{"compound": "amorphous GeSe", "system": "reaction Ge-Se + HF → Ge-F + H-Se of one molecule with one Ge-Se bond, at one 2.37 Å bond picked for a low transition state, with the attacked Ge bonded to 2 Se and 2 Ge, and the leaving Se to 2 Ge at an angle of 113° to the bond", "method": "r²SCAN+rVV10", "remark": "a learned potential made the glass; other bonds change too; the highest of 2 saddles; the attacked bond doesn't fully break", "ΔE_ZPE at the TS (vs. free gas + empty glass) [eV]": -0.03}
{"compound": "hydroxylated (0001) surface of α-Al2O3 with a bridging OH density of 15.3 nm⁻²", "system": "reaction O-AlEt2* + O3 → O-AlEt(CH2CH2-OOOH)* (oxidant's insertion; following O-H* + AlEt3 → O-AlEt2* + C2H6; the grafted Al is bonded to one O and one OH of the surface), 1.37 nm² surface cell", "method": "r²SCAN+rVV10", "ZPE(TS) − ZPE(separated reactants) [eV]": -0.10, "zero-point correction to ΔE_rxn, from the separated reactants to the product [eV]": 0.14}
{"compound": "amorphous hydrogenated silicon carbide (a-SiC:H) containing 42 at.% hydrogen (Si40C44H60 model)", "system": "reaction Si-CH3 + H2S → Si-SH + CH4 of one molecule with one Si-CH3 bond, at a representative 1.86 Å Si–C bond, with the attacked Si coordinated by 4 C, and the leaving C by 3 H and 1 Si at 107°, 113° and 114° to that bond", "method": "r²SCAN+rVV10", "remark": "the glass is a bond-switching model; the highest of 2 saddles", "ΔE_ZPE at the TS (vs. free gas + empty glass) [eV]": 0.10}
{"compound": "SnO2 in non-crystalline form", "system": "reaction Sn-O + CH3OH → Sn-OCH3 + H-O of one molecule with one Sn-O bond, breaking one 1.93 Å bond, chosen for its low saddle-point energy, between an attacked Sn with 5 O ligands and a leaving O linking 2 Sn at an angle of 141°", "method": "r²SCAN+rVV10", "remark": "a learned potential made the glass; other bonds change too; the attacked bond doesn't fully break", "ΔE_ZPE at the TS (vs. free gas + empty glass) [eV]": 0.05, "ZPE(products) − ZPE(free reactant molecule) − ZPE(empty glass) [eV]": 0.17}